{"compound": "CaZrSi2O7", "space_group": "C2", "method": "r2SCAN", "vibrational entropy (50 K) [J/(mol K)]": 9}
{"compound": "berthierite (FeSb2S4)", "method": "r2SCAN", "vibrational entropy (50 K) [J/(mol K)]": 30.1, "vibrational entropy (100 K) [J/(mol K)]": 84.7, "vibrational entropy (200 K) [J/(mol K)]": 175.0, "vibrational entropy (298 K) [J/(mol K)]": 237.3, "vibrational entropy (600 K) [J/(mol K)]": 354.9, "vibrational entropy (1000 K) [J/(mol K)]": 443.1}